Ta<sub>2</sub>O<sub>5</sub> (tantala) (space group #12), temperature: 1200 by PET-MAD corrected by r²SCAN, by classical dynamics at 300 K -> α<sub>L</sub>(300 K) from MD with a DFT-corrected MLIP 1.4 10⁻⁶/K
dolomite-type SrSn(BO3)2 (space group R-3), temperature: 1200 by PET-MAD corrected by r²SCAN, by classical dynamics at 300 K -> α<sub>L</sub>(300 K) from MD with a DFT-corrected MLIP 7.1 10⁻⁶/K
TiNb<sub>3</sub>O<sub>6</sub> (titanium niobium oxide) (space group #148) by PET-MAD corrected by r²SCAN, by classical dynamics at 300 K -> α<sub>L</sub>(300 K) from MD with a DFT-corrected MLIP 7.0 10⁻⁶/K
CsAlTiO<sub>4</sub> (cesium aluminum titanium oxide) (space group #216), temperature: 1200 by PET-MAD corrected by r²SCAN, by classical dynamics at 300 K -> α<sub>L</sub>(300 K) from MD with a DFT-corrected MLIP -3.3 10⁻⁶/K
Sr<sub>2</sub>CdUO<sub>6</sub> (strontium cadmium uranium oxide) (space group #14) by PET-OMat corrected by r²SCAN, by classical dynamics at 300 K -> α<sub>L</sub>(300 K) from MD with a DFT-corrected MLIP 11.4 10⁻⁶/K
NdAsO<sub>4</sub> (neodymium arsenate) (space group #141), temperature: 1200 by PET-OMat corrected by r²SCAN, by classical dynamics at 300 K -> α<sub>L</sub>(300 K) from MD with a DFT-corrected MLIP 5.1 10⁻⁶/K
TaVO<sub>5</sub> (tantalum vanadium oxide) (space group #85), temperature: 1200 by PET-MAD corrected by r²SCAN, by classical dynamics at 300 K -> α<sub>L</sub>(300 K) from MD with a DFT-corrected MLIP 0.7 10⁻⁶/K
B2O3 (space group Pc), temperature: 1200 by PET-MAD corrected by r²SCAN, by classical dynamics at 300 K -> α<sub>L</sub>(300 K) from MD with a DFT-corrected MLIP 13.3 10⁻⁶/K
Ba3Sc4O9 (space group R-3m), temperature: 1200 by PET-MAD corrected by r²SCAN, by classical dynamics at 300 K -> α<sub>L</sub>(300 K) from MD with a DFT-corrected MLIP 12.0 10⁻⁶/K
Nd2ReO5 (space group I4/m) by PET-OMat corrected by r²SCAN, by classical dynamics at 300 K -> α<sub>L</sub>(300 K) from MD with a DFT-corrected MLIP 10.3 10⁻⁶/K
Sr2CeZrO6 (space group P21/c), temperature: 2400 by PET-OMat corrected by r²SCAN+U, by classical dynamics at 300 K -> α<sub>L</sub>(300 K) from MD with a DFT-corrected MLIP 10.1 10⁻⁶/K
SmTaO4 (space group P2/c), temperature: 1200 by PET-OMat corrected by r²SCAN, by classical dynamics at 300 K -> α<sub>L</sub>(300 K) from MD with a DFT-corrected MLIP 9.0 10⁻⁶/K